At the r2SCAN+rVV10 level, hexagonal MoReS4 [P-6m2, No. 187] (at 4 GPa) shows a density of states within about 0.2 eV of the Fermi level of 0.469 states/eV per atom.

According to PBE, tetragonal Ru3PtIrSi5 [P4mm, No. 99] has a density of states within about 0.2 eV of the Fermi level of 0.377 states/eV per atom.